Calculated properties

At the r2SCAN level, the (10-12) surface of Hf2GeN (space group P63/mmc) shows a WF of 4.0 eV.